Computed values

Calculations on an O atom (bonded to 3 Ga; 2.27 Å from the defect) at interstitial H (charge +1; as a hydroxyl; nearest metals Ga at 2.4 Å, Ga at 2.4 Å, Ga at 2.8 Å, Zn at 3.0 Å and Ga at 3.1 Å) in amorphous multicomponent oxide with In, Ga and Zn cations in a mole ratio of 1:4:1 with r²SCAN (remark: not checked against measurements; a learned potential made the glass; without the cell's charged background, about 0.2 eV higher per unit of positive charge; with the core hole its sign may differ) yield an initial-state chemical shift of the O 1s binding energy from its mean in the defect-free film of -0.57 eV and an initial-state O 1s core-level shift (CLS) from the same atom's binding energy in the pristine structure of 0.18 eV.